Computed values

r2SCAN+rVV10 gives a surface O atom (bonded to 3 Mg, and to B of the adsorbate; 0.3 Å above the adsorbate-free surface's top heavy atom) beside intact adsorbed BCl3 on (111) facet of MgO, hydroxylated to 13.1 bridging OH per nm² (adsorbed at a surface density of 1.09 × 10¹⁴ per cm²) (remark: a bond of the surface opens) a shortest bond length O-Mg of 2.13 Å, a longest bond length O-Mg of 2.20 Å and a bond length O-B (to the adsorbate) of 1.36 Å.